Simulation summary

- rhombohedral lanthanum aluminum oxide, silver diffusing interstitially, path: the lowest for long-range travel, charge +1: DFT-r2SCAN (remark: rough, as the host's stress is far from linear; a rival form or path lies close; it may have changed its form; not checked against measurements) diffusion barrier for the most favourable orientation under uniaxial [100] loading, strain +1% 1.275 eV